Simulation summary

r²SCAN run on amorphous 2:1:1 indium-gallium-zinc oxide, O atom (bonded to 2 In and 1 Ga; 3.56 Å from the defect) at interstitial H (charge +1; as a hydroxyl; nearest metals In at 2.6 Å, In at 2.8 Å, In at 2.8 Å, In at 3.0 Å and Ga at 3.1 Å) (remark: not checked against measurements; a learned potential made the glass; without the cell's charged background, about 0.2 eV higher per unit of positive charge; with the core hole its sign may differ) finished: initial-state contribution to the O 1s binding energy shift from the average over O atoms in the defect-free film = -0.14 eV, initial-state contribution to the O 1s binding energy shift, referenced to the same atom with no defect present = 0.11 eV
rev-vdW-DF2//r2SCAN+rVV10 run on clean TiN (100) facet, (1-ethyl-1,4-cyclohexadiene)(ethylbenzene)ruthenium adsorbed on a full inhibitor layer of acetylacetone (enol) (bound by Hacac → C5H7O2* + ½ H2; 3.4 per nm²), 1.78 nm² cell (remark: not checked against measurements) finished: energy change on adsorption of the intact molecule (negative if bound) = -0.60 eV
HSE06 run on monoclinic zirconium oxide in No. 14, Os-for-Zr substitution (Os_Zr), net spin 2 μB at charge +2 and 3 μB at charge +1 (remark: a lower electronic state was found; the carrier changes its orbital on the way; from an extrapolated curve; such barriers missed their lab check, and real ones can be far lower) finished: classical thermal barrier for electron capture from the 1D configuration-coordinate model, starting charge state +2 = 1.34 eV
CCSD(T)//ωB97X-D3(BJ) run on the gas-phase dissociative ionization e⁻ + YH(vinyl)2 → YH(vinyl) + C2H3⁺ + 2 e⁻ (remark: not checked against measurements) finished: thermochemical onset at 0 K = 12.20 eV
PBEsol run on Sigma-3 (55-4)/(-1-18)[1-10] asymmetric tilt grain boundary in face-centered cubic Al (remark: not checked against measurements) finished: W_sep = 1.75 J m-2
rev-vdW-DF2 run on SiHCl/Co(0001) (remark: some starts fell apart, so it may be short-lived) finished: d_min(Si–Co), adsorbate Si to surface Co = 2.23 Å, d_min(Cl–Co), adsorbate Cl to surface Co = 2.50 Å, intra-adsorbate Si–H bond length = 1.50 Å, intra-adsorbate Si–Cl bond length = 2.22 Å
ωB97M-V/SMD//B3LYP-D4 run on fourth transition state in the aqueous cleavage of the Si-N bond of Si(NH2)2F-NHSiH3 (a cluster model of silicon nitride) by HF with H3PO4, 3 further explicit waters, etchant at 1 mol/L, its parts already together, associative path; at this point: 2 H transfers finished: Wiberg bond index of the Si–N bond to the leaving group = 0.64, IAO charge on the central Si atom = 1.85 e, partial charge on the leaving nitrogen from intrinsic atomic orbital analysis = -1.20 e
ωB97M-V//r2SCAN+rVV10 run on otherwise H-covered Si(001)-2×1, reaction Si3H8(g) → SiH(SiH3)2* + H* (dissociative adsorption) at the two atoms of one dimer (bare Ge and bare Ge), 2.36 nm² cell (remark: not checked against measurements) finished: E_ads of the unreacted molecule (negative = bound) = -0.66 eV, reaction energy from separated reactants to product = -2.30 eV